{"compound": "TiWGe4", "space_group": "F222", "method": "BEEF-vdW", "remark": "doubtful: it includes the strain energy of another functional's geometry", "energy of formation [eV per atom]": -0.1}
{"compound": "O2Se3TeZr3", "space_group": "Cm", "method": "rev-vdW-DF2", "energy of formation [eV per atom]": -1.9}